First-principles data

With DFT-r2SCAN, we obtain for the (0001) surface of LaNi2Si (R-3m) an oxygen adsorption energy calculated with the r²SCAN functional of -3.37 eV, a carbon adsorption energy calculated with the r²SCAN functional of 1.78 eV and a r²SCAN adsorption energy difference ΔE_C* − ΔE_O* of 5.15 eV.
With DFT-r2SCAN, we obtain for a (10-14) slab of NaHoTe<sub>2</sub> (R-3m, No. 166) an oxygen adsorption energy calculated with the r²SCAN functional of 0.714 eV, a *OOH adsorption energy ΔE from r2SCAN of 3.52 eV and an E<sub>ads</sub>(O) − E<sub>ads</sub>(OOH) (r²SCAN) of -2.81 eV.
With DFT-r2SCAN, we obtain for a (0001) slab of Ca<sub>2</sub>Al<sub>3</sub>Ge (R-3m, No. 166) an oxygen adsorption energy calculated with the r²SCAN functional of -1.95 eV.
With DFT-r2SCAN, we obtain for a (111) slab of fcc iridium an oxygen adsorption energy calculated with the r²SCAN functional of 0.65 eV, a nitrogen adsorption energy calculated with the r²SCAN functional of -0.20 eV and a r²SCAN adsorption energy difference ΔE_N* − ΔE_O* of -0.854 eV.
With DFT-r2SCAN, we obtain for a (10-11) slab of Y<sub>2</sub>Mn<sub>2</sub>Co<sub>15</sub> (R-3m, No. 166) an oxygen adsorption energy calculated with the r²SCAN functional of -1.634 eV.
With DFT-r2SCAN, we obtain for a (112) slab of Ni<sub>6</sub>AlSi (P4/mmm, No. 123) an oxygen adsorption energy calculated with the r²SCAN functional of -0.465 eV.
With DFT-r2SCAN, we obtain for a (112) slab of Mn<sub>2</sub>FeAl (Imm2, No. 44) an oxygen adsorption energy calculated with the r²SCAN functional of -1.26 eV, a nitrogen adsorption energy calculated with the r²SCAN functional of -0.94 eV and a r²SCAN adsorption energy difference ΔE_N* − ΔE_O* of 0.318 eV.
Calculations on a (041) slab of Fe<sub>5</sub>CoGa<sub>2</sub> (Pbam, No. 55) with DFT-r2SCAN yield an oxygen adsorption energy calculated with the r²SCAN functional of -0.644 eV.
Calculations on a (100) slab of AuBiAs (P2<sub>1</sub>3, No. 198) with DFT-r2SCAN yield an oxygen adsorption energy calculated with the r²SCAN functional of 1.082 eV, a *OOH adsorption energy ΔE from r2SCAN of 3.80 eV and an E<sub>ads</sub>(O) − E<sub>ads</sub>(OOH) (r²SCAN) of -2.72 eV.
Calculations on a (100) slab of Ca<sub>5</sub>Rh<sub>2</sub> (C2/c, No. 15) with DFT-r2SCAN yield an oxygen adsorption energy calculated with the r²SCAN functional of -2.31 eV.
With DFT-r2SCAN, we obtain for a (114) slab of Mn<sub>3</sub>Co<sub>4</sub>Ge (I4/mmm, No. 139) an oxygen adsorption energy calculated with the r²SCAN functional of -1.129 eV.
With DFT-r2SCAN, we obtain for a (110) slab of Pd<sub>13</sub>Te<sub>3</sub> (Fd-3m, No. 227) an oxygen adsorption energy calculated with the r²SCAN functional of 1.16 eV, a *CO adsorption energy ΔE from r2SCAN of -2.06 eV and an E<sub>ads</sub>(O) − E<sub>ads</sub>(CO) (r²SCAN) of 3.222 eV.
With DFT-r2SCAN, we obtain for a (3-2-12) slab of Mn<sub>4</sub>Co<sub>3</sub> (R-3, No. 148) an oxygen adsorption energy calculated with the r²SCAN functional of -1.21 eV, a nitrogen adsorption energy calculated with the r²SCAN functional of -1.11 eV and a r²SCAN adsorption energy difference ΔE_N* − ΔE_O* of 0.099 eV.
With DFT-r2SCAN, we obtain for a (110) slab of TaGe (P2<sub>1</sub>3, No. 198) an oxygen adsorption energy calculated with the r²SCAN functional of -1.991 eV.
With DFT-r2SCAN, we obtain for the (0001) surface of Fe2Si (P-3m1) an oxygen adsorption energy calculated with the r²SCAN functional of -0.50 eV, a nitrogen adsorption energy calculated with the r²SCAN functional of -0.70 eV and a r²SCAN adsorption energy difference ΔE_N* − ΔE_O* of -0.196 eV.
Calculations on a (10-11) slab of Mn<sub>3</sub>FeSi<sub>4</sub> (R3, No. 146) with DFT-r2SCAN yield an oxygen adsorption energy calculated with the r²SCAN functional of -0.77 eV, a nitrogen adsorption energy calculated with the r²SCAN functional of -0.48 eV and a r²SCAN adsorption energy difference ΔE_N* − ΔE_O* of 0.288 eV.
With DFT-r2SCAN, we obtain for a (110) slab of Th<sub>3</sub>Ni<sub>3</sub>Ge<sub>4</sub> (I-43d, No. 220) an oxygen adsorption energy calculated with the r²SCAN functional of -2.39 eV, a carbon adsorption energy calculated with the r²SCAN functional of 2.20 eV and a r²SCAN adsorption energy difference ΔE_C* − ΔE_O* of 4.59 eV.
Calculations on a (001) slab of Pd<sub>2</sub>Te (Pnma, No. 62) (slab: large) with DFT-r2SCAN yield an oxygen adsorption energy calculated with the r²SCAN functional of 2.16 eV, a *OOH adsorption energy ΔE from r2SCAN of 4.33 eV and an E<sub>ads</sub>(O) − E<sub>ads</sub>(OOH) (r²SCAN) of -2.17 eV.
With DFT-r2SCAN, we obtain for LaCu<sub>2</sub>Sb<sub>2</sub> (Cmcm, No. 63) an oxygen adsorption energy calculated with the r²SCAN functional of -0.572 eV, a *OOH adsorption energy ΔE from r2SCAN of 2.23 eV and an E<sub>ads</sub>(O) − E<sub>ads</sub>(OOH) (r²SCAN) of -2.80 eV.
With DFT-r2SCAN, we obtain for the (001) surface of ThPt2 (I4/mmm) an oxygen adsorption energy calculated with the r²SCAN functional of -0.89 eV, a *OH adsorption energy ΔE from r2SCAN of -1.03 eV and an E<sub>ads</sub>(O) − E<sub>ads</sub>(OH) (r²SCAN) of 0.14 eV.
Calculations on the (100) surface of Mn11Ge8 (Pnma) with DFT-r2SCAN yield an oxygen adsorption energy calculated with the r²SCAN functional of -0.91 eV, a nitrogen adsorption energy calculated with the r²SCAN functional of -0.30 eV and a r²SCAN adsorption energy difference ΔE_N* − ΔE_O* of 0.612 eV.
With DFT-r2SCAN, we obtain for a (0001) slab of Fe<sub>2</sub>Ir<sub>3</sub> (R-3m, No. 166) (slab: large) an oxygen adsorption energy calculated with the r²SCAN functional of 0.69 eV.
Calculations on a (10-10) slab of ζ-Cu<sub>10</sub>Sn<sub>3</sub> (P6<sub>3</sub>/m, No. 176) (slab: large) with DFT-r2SCAN yield an oxygen adsorption energy calculated with the r²SCAN functional of 0.494 eV.
Calculations on a (20-1) slab of KTa<sub>2</sub>Te<sub>4</sub> (C2/m, No. 12) (slab: large) with DFT-r2SCAN yield an oxygen adsorption energy calculated with the r²SCAN functional of -0.177 eV.